Simulation summary

## strontium oxide (SrO) (P6₃/mmc, hexagonal), initially wurtzite
rigid-ion Morse (force field) results
energy relative to the rock-salt phase: 152.3 meV/atom